Computed values

Formula; Symmetry; Functional; Calculated band gap [eV]
Zn3Pd2Ba; P6/mmm, #191; r2SCAN meta-GGA; 0.00
Mn5O8; C2/m; r2SCAN+U+rVV10; 1.49